| crystal | symmetry | system | method | remark | WF [eV] |
|---|---|---|---|---|---|
| (0001)-oriented trigonal Pt2Au surface | No. 164 | film 13.9 angstroms in thickness | GGA-PBEsol | - | 5.97 |
| (101)-oriented tetragonal Fe2CoB2 surface | No. 127 | film 5.0 angstroms in thickness | BEEF-vdW | - | 4.73 |
| (100)-oriented perovskite GdVO3 surface | - | film 8.4 angstroms in thickness | GGA-PBEsol | not the ground state | 3.31 |
| InSnBi | - | film, in (100) orientation,, approximately 9 Å thick, with Tl on the outermost In sites | HSE | - | 3.95 |
| (100)-oriented tetragonal Fe2PdNi surface | No. 139 | film 5.4 angstroms in thickness | r²SCAN | - | 4.56 |
| (11-20)-oriented trigonal NbTi2SiC4 surface | No. 156 | film 4.9 angstroms in thickness | optB88-vdW | - | 4.10 |
| (100)-oriented monoclinic PtNi2 surface | No. 12 | film 15.4 angstroms in thickness | r²SCAN+rVV10 | - | 4.65 |
| Ta5W4Ru | - | film, in (110) orientation,, approximately 9 Å thick, with Ni on the outermost Ru sites | r²SCAN | - | 4.80 |
| (11-20)-oriented rhombohedral CoPdNi2 surface | No. 160 | film 5.1 angstroms in thickness | r²SCAN | - | 4.48 |
| triclinic TaMo4Se10 | No. 1 | two-dimensional crystal, thickness of 2 layers | rVV10 | - | 5.53 |
| (101)-oriented tetragonal Nb2WSi2 surface | No. 127 | film 9.3 angstroms in thickness | rVV10 | - | 4.20 |
| Ti2Ag5 | I4/mmm | (110) surface, 10.2 Å film | r²SCAN+rVV10 | - | 4.04 |
| (100)-oriented orthorhombic BaCu2Si surface | No. 59 | film 8.3 angstroms in thickness | GAM | - | 2.75 |
| (100)-oriented orthorhombic Mg4Sn3 surface | No. 71 | film 8.1 angstroms in thickness | r²SCAN+SOC | - | 3.59 |
| orthorhombic chromium selenide bromide | No. 59 | two-dimensional crystal, 1-layer-thick film | TASK | - | 6.50 |
| Co2NiSi3 | P-3m1 | (10-10) surface, 13.5 Å film | r²SCAN | - | 4.97 |
| (11-20)-oriented hexagonal Sc2TeSe surface | No. 187 | film 5.8 angstroms in thickness | HSE | - | 3.12 |
| (001)-oriented monoclinic Ir2In5 surface | No. 15 | film 11.4 angstroms in thickness | r²SCAN+SOC | - | 4.13 |
| (001)-oriented orthorhombic hafnium monoboride surface | No. 63 | film 11.2 angstroms in thickness | HSEsol | - | 3.29 |
| monoclinic In2Sb2Se3Te3 | No. 12 | two-dimensional crystal, 1-layer-thick film | HSE06+D3(BJ) | - | 5.58 |
| (100)-oriented monoclinic Hf6C3N2O surface | No. 12 | film 20.5 angstroms in thickness | MS-B86bl | - | 2.22 |
| (11-20)-oriented rhombohedral LaY4Se5 surface | No. 166 | film 6.1 angstroms in thickness | GGA-PBEsol | - | 2.79 |
| (010)-oriented orthorhombic Nb2Mo3Si10 surface | No. 69 | film 8.0 angstroms in thickness | HSE03 | - | 4.34 |
| W3CrB4 | Imm2 | (100) surface, 7.7 Å film | GGA-PBEsol | - | 4.74 |
| (10-10)-oriented trigonal Fe7Co2 surface | No. 164 | film 13.7 angstroms in thickness | GGA-PBEsol | - | 4.39 |
| W2SnTe4Se2 | - | two-dimensional crystal | LDA | doubtful | 5.12 |
| (010)-oriented orthorhombic Ta5Rh surface | No. 65 | film 20.3 angstroms in thickness | r²SCAN+SOC | - | 4.77 |
| (110)-oriented tetragonal AgIn4 surface | No. 87 | film 4.9 angstroms in thickness | optB88-vdW | - | 4.46 |
| PdAgF4 | C2/m | (100) surface, 3.6 Å film | SOGGA | - | 6.19 |
| (110)-oriented orthorhombic La3FeC3 surface | No. 63 | film 13.4 angstroms in thickness | GGA-PBEsol | - | 2.59 |
| Ca2Pd2In3 | - | film, in (110) orientation,, about 8 Å thick, orientation given in the ordered crystal's axes, with lithium in place of the outermost calcium | BEEF-vdW | - | 4.17 |
| (11-20)-oriented rhombohedral AgCu3Ni2Sn2 surface | No. 166 | film 4.3 angstroms in thickness | r²SCAN | - | 4.45 |